We ran PET-MAD-S 1.6 (machine-learned potential) on La2AlTe (Cmcm) (remark: without LO-TO splitting) and found that its highest phonon wavenumber at q = 0 (without LO–TO splitting) is 221 1/cm. We ran r2SCAN+D3(BJ) on Rb2HfI6 (R-3) and found that its calculated band gap is 2.54 eV. When PbGeSi4 (Cm) is calculated with DFT (LDA), the average volume per atom is 22.2 Å^3/atom. We ran DFT-PBEsol on Sr3TiAl2O9 (P-3m1) (biaxial ε∥ = +0.5%, (0001) plane) and found that its average volume per atom is 11.2 Å^3/atom. When Ti3S (R-3c) is calculated with DFT (LDA), the density of states within about 0.2 eV of the Fermi energy is 1.030 states/eV per atom. When MgPd5As (P4/mmm) is calculated with DFT-HSE06 (remark: without LO-TO splitting), the highest phonon wavenumber at q = 0 (without LO–TO splitting) is 243 1/cm. When CoPt2Sn (P4/mmm) (constrained to the RhPt2Sn lattice) is calculated with DFT (LDA), the density of states within about 0.2 eV of the Fermi energy is 0.861 states/eV per atom, the average band velocity magnitude at EF is 1.860 10⁵ m/s, the spin polarization near EF is -59.23 % and the highest spin magnetic moment among all atomic sites is 0.924 μB. When Cu2GeSeTe2 (Cm) is calculated with DFT-PBEsol, the calculated band gap is 0.00 eV. When Zn2LaPtGa (I4mm) is calculated with DFT-PBEsol, the mass per unit volume is 9.302 g/cm^3, the average nearest-neighbor distance is 2.645 Å, the unit-cell edge length a is 4.228 Å, the c-axis length is 10.68 Å and the ⟨d⟩ from the Zn site to its 8 NNs is 2.773 Å. When ZrVI6 (P-31m) is calculated with rVV10 (remark: not the ground state), the lowest zone-center optical phonon frequency (negative if imaginary) is 42.45 1/cm. We ran DFT-PBEsol on RbClF2 (R-3m) and found that its static dielectric constant ε0 is 6.1. When MgHgSn2As2P2 (C2) is calculated with DFT-HSE06, the formation enthalpy is -0.22 eV/atom.